At the r²SCAN level, YAgGe [F-43m, cubic] shows an elastic shear modulus of 32.3 GPa, a Young modulus of 85.7 GPa, a Poisson coefficient of 0.33, a theoretical density of 6.57 g/cm^3, a bulk modulus under hydrostatic loading of 83.3 GPa and an elastic anisotropy index Aᵁ of 0.38.
According to r²SCAN, Zr4CoZn [P4/mcc, tetragonal] has an on-site magnetic moment m_Co of 0.40 μB.
At the HSE level, HgZnS2 [P3m1, trigonal] shows a calculated minimum direct band gap of 1.43 eV, a calculated band-gap energy (incl. SOC) of 1.42 eV and a calculated smallest direct gap including spin–orbit coupling (SOC) of 1.42 eV.
According to r²SCAN, Zr9Co7In14 [Fm-3m, cubic] has a cell volume per atom of 19.5 Å^3/atom.
According to r²SCAN, WRu2Pt4 [C2/m] has a shortest Ru–Pt bond length of 2.65 Å, a shortest W–Ru bond length of 2.71 Å and a first-neighbor distance r(Pt–Pt) of 2.72 Å.
At the r²SCAN level, Nb5CrMn4 [P4/mmm] shows a magnetic moment per atom of 0.08 μ_B/atom.
According to r²SCAN, Sc2CoCu [P4/mmm, tetragonal] has an ε2 at 3 eV excluding the intraband (Drude) term of 9.9 and an ε2 at 5 eV excluding the intraband (Drude) term of 7.4.
At the r²SCAN level, ErPtIn [P-62m, hexagonal] shows a λ_dip (reflectance) of 700 nm and a dip reflectivity R_dip of 44 %.